When Ti₂VB₂C₂ (space group R3m, No. 160) is calculated with PBEsol, the E_form is -0.87 eV atom⁻¹. We ran r2SCAN on MgIrSn (space group F4̄3m, No. 216) and found that its E_form is -0.40 eV atom⁻¹. When Li₃IrF₆ (space group R3, No. 146) is calculated with r2SCAN, the E_form is -2.53 eV atom⁻¹. We ran PBE on PtIn (space group P6/mmm, No. 191) and found that its E_form is -0.50 eV atom⁻¹.